Calculated properties

At the PBEsol level, Ge3SnS3Se (R3m) shows a calculated density of 5.057 g/cc, a nearest-neighbor distance averaged over all atoms of 2.648 Å, a lattice constant a of 3.868 Å, a lattice parameter c of 38.92 Å and an average distance from the Ge site to its 6 nearest neighbors of 2.734 Å.
At the r2SCAN level, Ti2PtAu (Cmmm) shows a calculated density of 12.79 g/cc, a nearest-neighbor distance averaged over all atoms of 2.777 Å, a lattice constant a of 5.554 Å, a lattice parameter b of 7.982 Å, a lattice parameter c of 2.858 Å and an average distance from the Ti site to its 12 nearest neighbors of 2.819 Å.
According to r2SCAN, Sb2O2Te (I4/mmm) has a calculated density of 7.164 g/cc, a nearest-neighbor distance averaged over all atoms of 2.488 Å, a lattice constant a of 3.871 Å, a lattice parameter c of 12.47 Å and an average distance from the Sb site to its 4 nearest neighbors of 2.274 Å.
According to r2SCAN, SrCO3 (P21/m) has a calculated density of 3.683 g/cc, a nearest-neighbor distance averaged over all atoms of 1.532 Å, a lattice constant a of 4.298 Å, a lattice parameter b of 5.081 Å, a lattice parameter c of 6.418 Å and a conventional unit-cell parameter β of 108.2 degrees. When SrCO3 (Pnma) is measured, the density is 3.736 g/cm³.
At the r2SCAN level, CsSe (P-6m2) shows a calculated density of 3.958 g/cc, a nearest-neighbor distance averaged over all atoms of 3.058 Å, a lattice constant a of 5.809 Å, a lattice parameter c of 6.084 Å and an average distance from the Cs site to its 6 nearest neighbors of 3.693 Å.
According to r2SCAN, NiLa2As2 (I4/mmm) has a calculated density of 6.046 g/cc, a nearest-neighbor distance averaged over all atoms of 2.515 Å, a lattice constant a of 4.305 Å, a lattice parameter c of 14.42 Å and an average distance from the As site to the atoms in its nearest-neighbour shell of 2.231 Å.
According to PBEsol, Pd2CoFe3 (P4/mmm) has a calculated density of 9.747 g/cc, a nearest-neighbor distance averaged over all atoms of 2.533 Å, a lattice constant a of 2.685 Å, a lattice parameter c of 10.38 Å and an average distance from the Pd site to its 12 nearest neighbors of 2.659 Å.
At the r2SCAN level, HfZr3Zn2 (P4mm) shows a calculated density of 7.992 g/cc, a nearest-neighbor distance averaged over all atoms of 2.911 Å, a lattice constant a of 3.272 Å, a lattice parameter c of 11.32 Å and an average distance from the Zn site to its 12 nearest neighbors of 3.034 Å.
At the r2SCAN level, AlGaB2N4 (Cm) shows a calculated density of 4.425 g/cc, a nearest-neighbor distance averaged over all atoms of 1.658 Å, a lattice constant a of 9.323 Å, a lattice parameter b of 2.827 Å, a lattice parameter c of 5.023 Å and a conventional unit-cell parameter β of 98.75 degrees.
According to r2SCAN, SrZnInSi2 (Imm2) has a calculated density of 4.988 g/cc, a nearest-neighbor distance averaged over all atoms of 2.703 Å, a lattice constant a of 4.505 Å, a lattice parameter b of 4.630 Å, a lattice parameter c of 10.34 Å and an average distance from the Si site to the atoms in its nearest-neighbour shell of 2.642 Å.
At the r2SCAN level, Cu6YSb (P4/mmm) shows a calculated density of 8.060 g/cc, a nearest-neighbor distance averaged over all atoms of 2.728 Å, a lattice constant a of 5.548 Å, a lattice parameter c of 3.963 Å and an average distance from the Cu site to its 12 nearest neighbors of 2.784 Å.
At the r2SCAN level, Mg2BaAs2 (Fddd) shows a calculated density of 4.072 g/cc, a nearest-neighbor distance averaged over all atoms of 2.748 Å, a lattice constant a of 8.700 Å, a lattice parameter b of 11.04 Å, a lattice parameter c of 11.40 Å and an average distance from the As site to its 4 nearest neighbors of 2.652 Å.
According to r2SCAN, Hg2Cd2Se3S (C2) has a calculated density of 6.570 g/cc, a nearest-neighbor distance averaged over all atoms of 2.597 Å, a lattice constant a of 13.63 Å, a lattice parameter b of 6.088 Å, a lattice parameter c of 6.091 Å and a conventional unit-cell parameter β of 116.5 degrees.
At the r2SCAN level, Na2Li2SnO4 (C2/m) shows a calculated density of 3.801 g/cc, a nearest-neighbor distance averaged over all atoms of 2.037 Å, a lattice constant a of 10.94 Å, a lattice parameter b of 3.186 Å, a lattice parameter c of 7.719 Å and a conventional unit-cell parameter β of 128.0 degrees.
At the r2SCAN level, GaFe (Cmcm) (remark: not the ground state) shows a calculated density of 7.881 g/cc, a nearest-neighbor distance averaged over all atoms of 2.435 Å, a lattice constant a of 2.641 Å, a lattice parameter b of 9.432 Å, a lattice parameter c of 4.248 Å and an average distance from the Fe site to its 11 nearest neighbors of 2.680 Å.
At the r2SCAN level, MgHg4SSe4 (R3m) shows a calculated density of 6.926 g/cc, a nearest-neighbor distance averaged over all atoms of 2.613 Å, a lattice constant a of 4.308 Å, a lattice parameter c of 52.55 Å and an average distance from the Hg site to its 4 nearest neighbors of 2.647 Å.
According to PBEsol, Hf3CdN4 (Pm-3m) has a calculated density of 12.41 g/cc, a nearest-neighbor distance averaged over all atoms of 2.275 Å, a lattice constant a of 4.549 Å and an average distance from the Cd site to its 6 nearest neighbors of 2.275 Å.
At the HSE06 level, elpasolite-type AlNaCs2F6 ((001) biaxial strain, ε = -2%) shows a calculated density of 4.413 g/cc, a nearest-neighbor distance averaged over all atoms of 2.132 Å, a shortest Al nearest-neighbour distance of 1.832 Å, a longest Al–neighbour distance in the first coordination sphere of 1.836 Å and a lattice strain perpendicular to the (001) planes of 3.338 %.
At the PBEsol level, AgFeBa2O6 (Fm-3m) (remark: not the ground state) shows a calculated density of 6.933 g/cc, a nearest-neighbor distance averaged over all atoms of 2.086 Å, a lattice constant a of 8.000 Å and an average distance from the Ba site to its 9 nearest neighbors of 2.832 Å.
At the r2SCAN level, HfWSi2C4 (P3m1) shows a calculated density of 7.891 g/cc, a nearest-neighbor distance averaged over all atoms of 1.952 Å, a lattice constant a of 3.206 Å, a lattice parameter c of 11.03 Å and an average distance from the Hf site to its 4 nearest neighbors of 2.133 Å.
According to r2SCAN, CsFr2I3Cl6 (C2/m) has a calculated density of 4.370 g/cc, a nearest-neighbor distance averaged over all atoms of 2.843 Å, a lattice constant a of 17.08 Å, a lattice parameter b of 6.414 Å, a lattice parameter c of 8.499 Å and a conventional unit-cell parameter β of 106.8 degrees.
According to r2SCAN, HgPb3S2Se2 (Pmm2) has a calculated density of 8.122 g/cc, a nearest-neighbor distance averaged over all atoms of 2.927 Å, a lattice constant a of 4.229 Å, a lattice parameter b of 5.989 Å, a lattice parameter c of 8.429 Å and an average distance from the Hg site to its 6 nearest neighbors of 2.937 Å.
At the r2SCAN level, ordered Mo1.5W1.5Pt (C2) shows a calculated density of 16.32 g/cc, a nearest-neighbor distance averaged over all atoms of 2.676 Å, a lattice constant a of 5.382 Å, a lattice parameter b of 8.380 Å, a lattice parameter c of 5.600 Å and a conventional unit-cell parameter β of 97.67 degrees.
According to r2SCAN, In2Al2PBi3 (R3m) has a calculated density of 6.113 g/cc, a nearest-neighbor distance averaged over all atoms of 2.675 Å, a lattice constant a of 4.471 Å, a lattice parameter c of 44.33 Å and an average distance from the Bi site to its 4 nearest neighbors of 2.816 Å.